Formula, System, Method, Remark, Result
wet-chemical oxidation of the Si-H bond in a Si(GeH3)2(OH)-H cluster representing SiGe by aqueous HO2⁻, multistep oxidation in 1 M etchant with 3 extra explicit solvent waters, LC-ωPBE-D3(BJ)/SMD//B3LYP-D4, this method missed its lab check, "Gibbs energy of the reactant complex relative to the separated reactants (25 °C) -14.2 kJ/mol; Gibbs energy of the first transition state relative to the separated reactants (Si-O forms, 25 °C) 26.0 kJ/mol; Gibbs energy of the intermediate relative to the separated reactants (adduct, 25 °C) 11.1 kJ/mol; Gibbs energy of the second transition state relative to the separated reactants (H-O forms, Si-H breaks, O-O breaks and H transfer, 25 °C) 80.3 kJ/mol; Gibbs energy of the product complex relative to the separated reactants (25 °C) -436.2 kJ/mol"
aqueous Si-N scission with HF as the etching species (Si(OH)3-NHSi(CH3)3 cluster for SiCN), "3 additional explicit H₂O, etchant at 1 mol L⁻¹, associative reaction path", PBE0-D3(BJ)/SMD//B3LYP-D4, this method missed its lab check, "Gibbs energy of the reactant complex relative to the separated reactants (25 °C) 5.0 kJ/mol; Gibbs energy of the first transition state relative to the separated reactants (Si-F forms, 25 °C) 28.0 kJ/mol; Gibbs energy of the intermediate relative to the separated reactants (adduct, 25 °C) -16.5 kJ/mol; Gibbs energy of the second transition state relative to the separated reactants (Si-N breaks, 25 °C) -0.3 kJ/mol; Gibbs energy of the product complex relative to the separated reactants (25 °C) -39.2 kJ/mol"
the aqueous oxidation of the Si-H bond of Si(NH2)3-H (a cluster model of hydrogen-rich nitride or polysilazane) by HO2⁻, "3 further explicit waters, etchant at 1 mol/L, multistep oxidation", DLPNO-CCSD(T)/CBS//B3LYP-D4 plus ωB97M-V/SMD solvation, this method missed its lab check, "Gibbs energy of the reactant complex relative to the separated reactants (25 °C) 18.0 kJ/mol; Gibbs energy of the first transition state relative to the separated reactants (Si-O forms, 25 °C) 41.8 kJ/mol; Gibbs energy of the intermediate relative to the separated reactants (adduct, 25 °C) 19.8 kJ/mol; Gibbs energy of the second transition state relative to the separated reactants (H-O forms, Si-H breaks, O-O breaks and H transfer, 25 °C) 50.0 kJ/mol; Gibbs energy of the product complex relative to the separated reactants (25 °C) -447.4 kJ/mol"
aqueous cleavage of the Al-O bond of [Al(OH)3-OSi(OH)3]⁻ (a cluster model of a silicate of Al) by F⁻, "1 M etchant, 3 more waters treated explicitly, bond from the metal to the incoming group forms first", ωB97M-V/SMD//B3LYP-D4, "this method missed its lab check; continuum solvation is poor at so high a charge; includes the metal's uptake of water; the metal may hold too few waters; forms with a further bridge, which can be much lower, were left out", "Gibbs energy of the reactant complex relative to the separated reactants (25 °C) 19.3 kJ/mol; Gibbs energy of the first transition state relative to the separated reactants (Al-F forms, 25 °C) 37.9 kJ/mol; Gibbs energy of the intermediate relative to the separated reactants (with the bond whole and a new group other than water on the metal, 25 °C) 24.6 kJ/mol; Gibbs energy of the second transition state relative to the separated reactants (Al-O breaks, 25 °C) 51.1 kJ/mol; Gibbs energy of the product complex relative to the separated reactants (25 °C) 37.4 kJ/mol"
the aqueous cleavage of the Ge-Ge bond of GeH2(OH)-GeH3 (a cluster model of germanium) by F⁻, "3 further explicit waters, etchant at 1 mol/L, associative path", ωB97M-V/C-PCM//B3LYP-D4, this method missed its lab check, "Gibbs energy of the reactant complex relative to the separated reactants (25 °C) 33.0 kJ/mol; Gibbs energy of the first intermediate relative to the separated reactants (adduct, 25 °C) 38.3 kJ/mol; Gibbs energy of the second transition state relative to the separated reactants (Ge-Ge breaks, 25 °C) 102.2 kJ/mol; Gibbs energy of the second intermediate relative to the separated reactants (with the bond broken and a new group on the center, 25 °C) 100.0 kJ/mol; Gibbs energy of the third intermediate relative to the separated reactants (with the bond broken and a new group on the center, 25 °C) 94.8 kJ/mol; Gibbs energy of the fourth transition state relative to the separated reactants (H transfer, 25 °C) 106.1 kJ/mol"
aqueous cleavage of the B-N bond of B(OH)2-NHBH2 (a cluster model of boron nitride) by H3PO4, "3 additional explicit H₂O, etchant at 1 mol L⁻¹, associative reaction path", r²SCAN-D4/SMD//B3LYP-D4, this method missed its lab check, "Gibbs energy of the reactant complex relative to the separated reactants (25 °C) 17.0 kJ/mol; Gibbs energy of the first transition state relative to the separated reactants (B-O forms, 25 °C) 50.7 kJ/mol; Gibbs energy of the first intermediate relative to the separated reactants (adduct, 25 °C) 39.4 kJ/mol; Gibbs energy of the second transition state relative to the separated reactants (H transfer, 25 °C) 40.6 kJ/mol; Gibbs energy of the second intermediate relative to the separated reactants (adduct, 25 °C) 44.5 kJ/mol; Gibbs energy of the third transition state relative to the separated reactants (4 H transfers, 25 °C) 74.2 kJ/mol"
"the aqueous oxidation of the Ge-Si bond of GeH-Si at a corner of a ten-atom cage cut from silicon and capped with H, as on a (111) face, with Si elsewhere (a cluster model of SiGe) by HO2⁻", "3 further explicit waters, etchant at 1 mol/L, multistep oxidation", ωB97M-V/C-PCM//B3LYP-D4, this method missed its lab check, "Gibbs energy of the reactant complex relative to the separated reactants (25 °C) 25.4 kJ/mol; Gibbs energy of the first transition state relative to the separated reactants (Si-O forms, 25 °C) 49.8 kJ/mol; Gibbs energy of the intermediate relative to the separated reactants (with the bond whole, 25 °C) -3.9 kJ/mol; Gibbs energy of the second transition state relative to the separated reactants (Ge-O forms, Ge-Si breaks and O-O breaks, 25 °C) 37.2 kJ/mol; Gibbs energy of the product complex relative to the separated reactants (25 °C) -385.2 kJ/mol"
acetic acid-assisted cleavage of the Si-Si bond in the Si model cluster SiH2(SiH3)-SiH3 by HF in water, "explicit solvation by 3 extra waters, 1 molar etchant in preassociated form, associative channel", LC-ωPBE-D3(BJ)/SMD//B3LYP-D4, this method missed its lab check, "Gibbs energy of the reactant complex relative to the separated reactants (25 °C) 34.5 kJ/mol; Gibbs energy of the intermediate relative to the separated reactants (adduct, 25 °C) 87.6 kJ/mol; Gibbs energy of the second transition state relative to the separated reactants (Si-Si breaks and H transfer, 25 °C) 113.3 kJ/mol; Gibbs energy of the product complex relative to the separated reactants (25 °C) -41.6 kJ/mol"
aqueous Si-N scission with the HF/H3O⁺ pair as the etchant (Si(OH)3-NHCH3 cluster for SiCN), "explicit solvation by 3 extra waters, 1 molar etchant in preassociated form, associative channel", ωB97M-V/SMD//B3LYP-D4, this method missed its lab check, "Gibbs energy of the reactant complex relative to the separated reactants (25 °C) -33.6 kJ/mol; Gibbs energy of the first transition state relative to the separated reactants (Si-F forms and H transfer, 25 °C) -22.0 kJ/mol; Gibbs energy of the intermediate relative to the separated reactants (adduct, 25 °C) -71.8 kJ/mol; Gibbs energy of the second transition state relative to the separated reactants (Si-N breaks and H transfer, 25 °C) -35.6 kJ/mol; Gibbs energy of the product complex relative to the separated reactants (25 °C) -123.7 kJ/mol"
aqueous Si-Ge scission with HF as the etching species (Si(GeH3)2F-GeH3 cluster for SiGe), "3 additional explicit H₂O, etchant at 1 mol L⁻¹, associative reaction path", LC-ωPBE-D3(BJ)/SMD//B3LYP-D4, this method missed its lab check, "Gibbs energy of the reactant complex relative to the separated reactants (25 °C) 29.6 kJ/mol; Gibbs energy of the first transition state relative to the separated reactants (Si-F forms and 2 H transfers, 25 °C) 37.2 kJ/mol; Gibbs energy of the intermediate relative to the separated reactants (adduct, 25 °C) 30.6 kJ/mol; Gibbs energy of the second transition state relative to the separated reactants (Si-Ge breaks and H transfer, 25 °C) 95.2 kJ/mol; Gibbs energy of the product complex relative to the separated reactants (25 °C) -51.1 kJ/mol"
"aqueous cleavage of the Si-O bond of Si(OH)-O at a corner of the cube Si8O12, whose other corners bear H (a cluster model of SiO2) by OH⁻", "3 additional explicit H₂O, etchant at 1 mol L⁻¹, associative reaction path", LC-ωPBE-D3(BJ)/SMD//B3LYP-D4, this method missed its lab check, "Gibbs energy of the reactant complex relative to the separated reactants (25 °C) -17.3 kJ/mol; Gibbs energy of the first transition state relative to the separated reactants (Si-O forms and H transfer, 25 °C) 54.3 kJ/mol; Gibbs energy of the intermediate relative to the separated reactants (adduct, 25 °C) 11.1 kJ/mol; Gibbs energy of the second transition state relative to the separated reactants (Si-O breaks, 25 °C) 34.9 kJ/mol; Gibbs energy of the product complex relative to the separated reactants (25 °C) -18.8 kJ/mol"
Si–F bond-breaking reaction in the aqueous acid hydrolysis of Si(OH)2F-F by H3O⁺, "3 additional explicit H₂O, etchant at 1 mol L⁻¹, associative reaction path", LC-ωPBE-D3(BJ)/SMD//B3LYP-D4, "this method missed its lab check; probably too high, as the hydronium must stay beside the bond", "Gibbs energy of the reactant complex relative to the separated reactants (25 °C) 34.8 kJ/mol; Gibbs energy of the first transition state relative to the separated reactants (Si-O forms, 25 °C) 65.9 kJ/mol; Gibbs energy of the first intermediate relative to the separated reactants (adduct, 25 °C) 51.2 kJ/mol; Gibbs energy of the second transition state relative to the separated reactants (2 H transfers, 25 °C) 91.5 kJ/mol; Gibbs energy of the second intermediate relative to the separated reactants (adduct, 25 °C) 58.6 kJ/mol; Gibbs energy of the third transition state relative to the separated reactants (Si-F breaks and H transfer, 25 °C) 86.8 kJ/mol"
aqueous cleavage of the Si-N bond of Si(OPO(OH)2)(OH)2-NHSiH3 (a cluster model of nitride in phosphoric acid) by water (helped by H3PO4), "3 additional explicit H₂O, etchant at 1 mol L⁻¹, associative reaction path", PBE0-D3(BJ)/SMD//B3LYP-D4, this method missed its lab check, "Gibbs energy of the reactant complex relative to the separated reactants (25 °C) -17.3 kJ/mol; Gibbs energy of the first transition state relative to the separated reactants (Si-O forms, 25 °C) 9.1 kJ/mol; Gibbs energy of the first intermediate relative to the separated reactants (adduct, 25 °C) -9.6 kJ/mol; Gibbs energy of the second intermediate relative to the separated reactants (adduct, 25 °C) -14.0 kJ/mol; Gibbs energy of the third transition state relative to the separated reactants (Si-N breaks, 25 °C) -3.1 kJ/mol; Gibbs energy of the product complex relative to the separated reactants (25 °C) -78.0 kJ/mol"
aqueous cleavage of the Ge-Ge bond of Ge(GeH3)(OH)2-GeH3 (a cluster model of germanium) by water (helped by ethylenediamine), "3 additional explicit H₂O, etchant at 1 mol L⁻¹, associative reaction path", ωB97M-V/SMD//B3LYP-D4, this method missed its lab check, "Gibbs energy of the reactant complex relative to the separated reactants (25 °C) 16.3 kJ/mol; Gibbs energy of the first intermediate relative to the separated reactants (adduct, 25 °C) 55.0 kJ/mol; Gibbs energy of the second transition state relative to the separated reactants (Ge-Ge breaks, 25 °C) 82.9 kJ/mol; Gibbs energy of the second intermediate relative to the separated reactants (with the bond broken and a new group on the center, 25 °C) 63.9 kJ/mol; Gibbs energy of the third transition state relative to the separated reactants (H transfer, 25 °C) 92.8 kJ/mol; Gibbs energy of the product complex relative to the separated reactants (25 °C) 5.4 kJ/mol"
aqueous Zr-O scission with HBr as the etching species (Zr(OH)3-OZr(OH)3 cluster for ZrO2), "3 additional explicit water molecules, 1 M preassociated etchant, incoming ligand binds to the metal first", PBE0-D3(BJ)/SMD//B3LYP-D4, "this method missed its lab check; includes the metal's uptake of water; the metal may hold too few waters; forms with a further bridge, which can be much lower, were left out", "Gibbs energy of the reactant complex relative to the separated reactants (25 °C) -76.1 kJ/mol; Gibbs energy of the first transition state relative to the separated reactants (Zr-Br forms, 25 °C) -47.9 kJ/mol; Gibbs energy of the intermediate relative to the separated reactants (with the bond whole and a new group other than water on the metal, 25 °C) -85.0 kJ/mol; Gibbs energy of the second transition state relative to the separated reactants (Zr-O breaks, 25 °C) -40.9 kJ/mol; Gibbs energy of the product complex relative to the separated reactants (25 °C) -52.3 kJ/mol"
reaction in which peracetic acid oxidizes the Ge–Si bond of the SiGe model cluster Ge(SiH3)2F–SiH3 in water, multistep oxidation in 1 M etchant with 3 extra explicit solvent waters, ωB97M-V/C-PCM//B3LYP-D4, this method missed its lab check, "Gibbs energy of the reactant complex relative to the separated reactants (25 °C) 26.2 kJ/mol; Gibbs energy of the first transition state relative to the separated reactants (Si-O forms and H transfer, 25 °C) 83.7 kJ/mol; Gibbs energy of the intermediate relative to the separated reactants (with the bond whole, 25 °C) 80.7 kJ/mol; Gibbs energy of the second transition state relative to the separated reactants (Ge-O forms, Ge-Si breaks, O-O breaks and H transfer, 25 °C) 92.6 kJ/mol; Gibbs energy of the product complex relative to the separated reactants (25 °C) -424.2 kJ/mol"